Simulation summary

| Compound | Case | Method | Remark | ¹⁷O quadrupole coupling constant (C_Q) [MHz] | EFG asymmetry parameter η |
|---|---|---|---|---|---|
| amorphous In-Ga mixed oxide with a molar In-to-Ga ratio of 2:1 | O atom (bonded to 2 In and 2 Ga; 3.40 Å from the defect) at an O vacancy (charge 0; the missing O was bonded to 2 In and 1 Ga; nearest metals Ga at 1.6 Å, In at 2.0 Å, In at 2.6 Å, In at 3.1 Å and In at 3.4 Å) | DFT-r2SCAN | such values missed their lab check; a learned potential made the glass | 2.37 | 0.77 |
| amorphous In2O3 | O atom (bonded to 4 In; 3.38 Å from the defect) at interstitial H (charge +1; as a hydroxyl; nearest metals In at 2.7 Å, In at 2.7 Å, In at 2.7 Å, In at 3.2 Å and In at 3.8 Å) | DFT-r2SCAN | such values missed their lab check; a learned potential made the glass; the structure isn't a minimum in HSE06 | -1.74 | 0.56 |